Calculated properties

Calculations on CoCp(CO)2 adsorbed on hydroxylated wurtzite ZnO(0001), with 5.6 bridging OH per nm² (coverage 0.92 per nm², intact) with r2SCAN+rVV10 (remark: not checked against measurements; the slab has an unscreened polarization field; a bond of the surface opens) yield an adsorption energy E_ads (negative = exothermic) of -1.89 eV.
Calculations on an ordered monolayer of the carboxylic acid C8H8O2 (R-COOH → RCOO* + ½ H2, R = benzyl) on pristine Cu(100) with BEEF-vdW on rev-vdW-DF2 geometries (remark: not checked against measurements; a small difference, which magnifies errors) yield a ΔE_rxn per additional molecule for a coverage change from 3.94 to 4.51 nm⁻² (exothermic if negative) of -0.7 eV and a ΔE_rxn per additional molecule for a coverage change from 4.51 to 5.26 nm⁻² (exothermic if negative) of 1.4 eV.
With HSE06 on r2SCAN+rVV10 geometries, we obtain for layered hexagonal phase of GaN containing strontium at 4.17% and germanium at 4.17% of the cation sites, constrained to stay flat (stress-free, one quasi-random Ga44Sr2Ge2N48 cell) (remark: not checked against measurements) a valence band top measured from that of the wurtzite phase, using anion alignment of 0.29 eV and a ΔCBM vs. wurtzite, anion alignment of -0.12 eV.
With r2SCAN-D4//ωB97X-D3(BJ), we obtain for the gas-phase ion-pair formation e⁻ + PMe2(OiPr) → PMe(OiPr)⁺ + CH3⁻ + e⁻ (remark: not checked against measurements) a thermodynamic energy threshold E_thr at 0 K of 9.85 eV.